Calculated properties

With PBEsol, we obtain for SnInAg5 [P4/mmm] an electronic density of states near the Fermi level (within about 0.4 eV) of 0.368 states/eV per atom.
Calculations on the (100) face of FeSbSe [P21/c] (11.3 Å film) with HSE06 yield a computed band gap of 0.94 eV.
Calculations on the (100) surface of ZrCuGa [Pnma] (6.5 Å film) with LDA yield a work function of 4.81 eV.
Calculations on Mn3FeNi2 [P4/mmm] with HSE06 yield an electronic density of states near the Fermi level (within about 0.2 eV) of 0.186 states/eV per atom, a spin polarization near the Fermi level of 100 % and a max. atomic spin moment m_s of 3.937 Bohr magnetons.
With PET-OMAD-S (machine-learned potential), we obtain for yttrium(III) telluride (Y2Te3) [Fddd] a formation energy per atom of -1.43 eV/atom.
Calculations on the (11-20) surface of 4H-Ag [P63/mmc] (7.2 Å film) with r2SCAN+D3(BJ) yield a surface energy of 1.41 J/m^2. As measured, Ag (Fm-3m) has a mean surface energy of 1.14 J/m² (crystal-vapor).
With PBEsol, we obtain for the (001) face of CoSeS [P213] (11.1 Å film) a work function of 4.80 eV.
Calculations on Li substituting for Zn in YRh2Zn3 [P6/mmm] (1 in 18) with N12 yield an electronic density of states near the Fermi level (within about 0.4 eV) of 0.657 states/eV per atom.
Calculations on the (110) face of Ru3WSi2 [P4/mmm] (8.1 Å film) with HSE06 yield a computed band gap of 0.00 eV.
Calculations on the (100) surface of SrNiSi3 [I4mm] (8.3 Å film) with HSE06 (remark: doubtful) yield an electronic density of states near the Fermi level (within about 0.2 eV) of 0.309 states/eV per atom.
Calculations on NiHfP [Pnma] with HSE12 yield an electronic density of states near the Fermi level (within about 0.4 eV) of 0.298 states/eV per atom.
Calculations on a neutral Hf vacancy in Ni2HfSi2 [P4/nmm] (40-atom cell) with r2SCAN yield an electronic density of states near the Fermi level (within about 0.4 eV) of 0.468 states/eV per atom.
With r2SCAN, we obtain for the (0001) face of Bi2AuPd3Sb6 [R-3] (11.1 Å film) a work function of 4.25 eV.
With HSE06, we obtain for the (010) face of Ca5As4P4 [C2/m] (18.1 Å film) a surface energy of 0.58 J/m^2.
With PBEsol, we obtain for a neutral Nb interstitial in NbBiBa2O6 [R3] (30-atom cell) (remark: doubtful) a cell spin magnetic moment of 0.125 Bohr magnetons and a max. atomic spin moment m_s of 0.034 Bohr magnetons.
With HSE06, we obtain for a neutral Al vacancy in FeAlF6 [R-3] (32-atom cell) an average displacement of first-nearest-neighbor atoms away from the defect site of 0.257 Å and a largest atomic shift in the host crystal of 0.258 Å.
Calculations on a neutral O interstitial in Zn4Cd2MgO7 [Cm] (42-atom cell, from the pure elements) with PBEsol yield a defect formation enthalpy ΔH_f of 1.14 eV.
With SevenNet-0 (machine-learned potential), we obtain for CoZrBC [P4/nmm] a B_0 of 228 GPa.
With r2SCAN+rVV10, we obtain for Ni2W [Immm] an electronic density of states near the Fermi level (within about 0.4 eV) of 0.567 states/eV per atom.
Calculations on MoAl2O6 [P42/mnm] with PBEsol+U yield a computed direct band gap of 1.425 eV.
Calculations on a neutral Au vacancy in BiAuSr [F-43m] (24-atom cell, from the pure elements) with PBEsol yield a defect formation enthalpy ΔH_f of 0.33 eV.
With vdW-DF3-opt1, we obtain for the (010) face of CdSbO2Cl [P21/m] (8.0 Å film) a computed band gap of 2.36 eV.
With LDA, we obtain for the (11-20) face of Sr2AsI [R-3m] (18.2 Å film) a computed band gap of 1.01 eV.
Calculations on PdF5 [C2/c] with rev-vdW-DF2 yield a volume of 12.4 Å³ per atom.